Calculated properties

## GeO2 in Fm-3m
rigid-ion Morse (force field) results
energy relative to the rutile phase: 756.6 meV atom⁻¹

## anatase-type SnO₂
WC results
remark: doubtful: it includes the strain energy of another functional's geometry
energy relative to the rutile phase: 75.22 meV atom⁻¹

## β-cristobalite SiO₂ in I4̄2d
MACE-MPA-0 (machine-learned potential) results
energy relative to the rutile phase: -207.7 meV atom⁻¹